Computed values

According to r²SCAN, Ca2Pd2Ag (space group No. 15) has a number of 4d electrons per palladium atom in filled states of 9.6, a centroid of the occupied Pd 4d PDOS (E_F = 0) of -2.72 eV, a number of 4d electrons per silver atom in filled states of 9.9 and a centroid of the occupied Ag 4d PDOS (E_F = 0) of -4.97 eV. According to r²SCAN, Ba4PdAu (space group No. 123) has an ε′(633 nm) of -4.5 and an imaginary dielectric function ε_2(633 nm) of 4.1.